Calculated properties

Crystal	Symmetry	System	Functional	Remark	Result	observed
A15 Nb3Sn	Pm-3n	point defect As_Sn, doped with 25% arsenic	DFT (LDA)	doubtful	near-Fermi-level density of states (DOS, window half-width ≈ 0.4 eV) 0.904 states/eV per atom	-
Mo2S7SeW2	P3m1	point defect Cl_Se, sublattice concentration 1/4	PBE+D3(BJ)	-	lattice parameter a 3.160 angstrom; unit-cell edge length c 24.36 angstrom; average distance from the impurity site to the 3 nearest atoms 2.498 angstrom; lattice volume change on a per-atom basis -0.436 %	-
GeSi3	P2/m	neutral Si vacancy (next to 2 Ge and 2 Si), 32-atom cell	TPSS	doubtful: the moment doesn't fit the electron count, so bands are partly filled on this k-mesh	net spin magnetic moment per cell 0.520 Bohr magnetons; highest spin magnetic moment among all atomic sites 0.110 Bohr magnetons	-
AuGeLa(11-20) slab	P63mc	9.0-Å-thick slab	DFT-PBEsol	-	electron work function 3.5 eV	-
Pt2SSeTe2	P3m1	sheet, 1 layer	PBE+D3(BJ)	doubtful	electron affinity (EA) 4.8 eV	-
omega-phase Zr(0001) slab	-	8.3-Å-thick slab	DFT-PBEsol	-	nearest-neighbor distance averaged over all atoms 2.941 angstrom; distance between the top and bottom atomic planes of the slab 5.838 angstrom; shortest interatomic distance 2.868 angstrom	-
Li2NbO6Ta	R3	-	MS2	-	calculated VBM–CBM gap 3.7 eV	-
AlAs2Ga4P2Sb	Cm	-	DFT-PBEsol	-	electron effective mass m* 0.07 m0	-
B2Fe2MnNi	Fmm2	point defect Co_Mn, sublattice concentration 1/6	SevenNet-0 (machine-learned potential)	-	ΔE_sub -0.2 eV	-
theta-Al2O3	-	-	r²SCAN+D3(BJ)-ATM	-	calculated minimum direct band gap 5.918 eV	Al2O3 (α, R-3c): band gap = 8.8 eV (direct)
CuPt3Al12	Im-3m	-	PET-OMat-S (machine-learned potential)	-	V/N 15 Å³/atom	-
InGa3As4	R3m	-	DFT (LDA)	-	calculated gap between the highest occupied and lowest unoccupied levels 0.000 eV	-